compound & symmetry & case & method & remark & result \\
\hline
BeHg$_{3}$Te$_{4}$ & P$\bar{4}$3m & v$_{\mathrm{Hg}}^{0}$ defect, 32-atom cell, from the pure elements & HSE06 & doubtful: it includes the strain energy of another functional's geometry & defect formation energy 2.23 eV \\
rutile VO$_{2}$ & P4$_{2}$/mnm & Ga$_{\mathrm{V}}$ defect, 1 in 8 & PBEsol & - & electronic DOS in a window of about ±0.4 eV centered on the Fermi energy 0.504 states/eV per atom; DOS spin polarization near E$_{F}$ 67.07 %; total spin moment per cell 5.976 μ_B; highest spin moment of any atom 0.889 μ_B \\
Bi$_{2}$IrMg$_{6}$ & P31m & Co$_{\mathrm{Ir}}$, 1 in 6 & PBEsol & doubtful & total spin moment per cell 0.435 μ_B \\
Ge5Si7 & P2 & neutral Si vacancy (site 3 of 5), 48-atom cell & PBEsol & - & theoretical energy gap between occupied and unoccupied states 0.000 eV \\
Hf$_{4}$IrAs & P4/mcc & - & PBEsol & - & lowest zone-center optical phonon frequency (negative if imaginary) 72.30 1/cm \\
PdIrTe$_{3}$ & Cmc2$_{1}$ & - & HSE06 & - & theoretical electronic band gap 0.00 eV \\
Ag$_{9}$Cu & P4/mmm & - & LDA & - & electronic DOS in a window of about ±0.2 eV centered on the Fermi energy 0.278 states/eV per atom \\
BiSeI & P21/m & sheet, 2 layers & PET-OMat-S+D3(BJ) (machine-learned potential) & - & cleavage energy E$_{cl}$ 0.25 J/m^2 \\
Ti$_{5}$RuFe$_{4}$ & P4/mmm & Nb$_{\mathrm{Ti}}$ defect (site 1 of 3), 1 in 20 & PBEsol & - & ΔE$_{sub}$ 0.81 eV \\
TiRuPtSn & Imm2 & - & MACE-MPA-0 (machine-learned potential) & - & elastic constant C$_{44}$ 54.24 GPa; Poisson's ratio ν$_{H}$ in the Hill approximation 0.346; speed of sound (longitudinal, polycrystalline) 4.899 km s⁻¹; v$_{t}$ (polycrystal) 2.380 km s⁻¹; Debye temperature from elastic wave velocities 315.7 K \\
Y$_{2}$PdCuAl$_{4}$(010) & Amm2 & 6.4 Å film & AM05 & - & workfunction 3.57 eV \\
SrH$_{2}$F$_{4}$ & Fddd & - & r2SCAN & - & median of the optical transition energies 17.54 eV \\
α-Ta$_{2}$C & P$\bar{3}$m1 & Ru$_{\mathrm{Ta}}$ defect, 1 in 18 & HSE06 & - & ΔE$_{sub}$ 1.95 eV \\
Pb$_{3}$SSe$_{2}$ & P$\bar{1}$ & P$_{\mathrm{Se}}$ defect (site 1 of 2), 1 in 8 & SG4 & doubtful & ΔE$_{sub}$ 1.53 eV \\
VPd$_{4}$Cu$_{3}$ & Pmma & Mo$_{\mathrm{V}}$ defect, 1 in 4 & PBEsol & - & length of lattice vector a 8.663 Å; cell parameter along the b axis 5.452 Å; cell length c 4.489 Å; average bond length at the dopant site (12 nearest neighbors) 2.669 Å; atomic volume change ΔΩ/Ω$_{0}$ 0.708 % \\
Zr$_{3}$S(110) & I$\bar{4}$ & 15.2 Å film & LDA & - & workfunction 3.57 eV \\